Calculated properties

MS-B86bl gives substitutional S on the Se site in SeZr2 [P63/mmc] (substituted fraction x = 1/8) a density of states within about 0.4 eV of the Fermi level of 0.579 states/eV per atom.
HSE predicts that a (10-11) film of Ag3Ga3Mg (thickness t ≈ 13 Å (ordered-cell indices), Zn substitution at the outermost Ag sites) has a work function of 4.15 eV.
rev-vdW-DF2 gives 3R-MoS2 [R3m] an electron effective mass of 0.64 m_e. Measurements on MoS2 (P63/mmc) find an electron mass of 0.85 m_e (approximate, electron-doped surface layer, density of order 1e13 cm-2, ARPES).
EV93 gives Pb substituting for Sc in YScIn2N4 [P2/m] (1 in 4) (remark: doubtful) a net spin moment of the cell of 0.317 μB and a largest spin moment on one atom of 0.074 μB.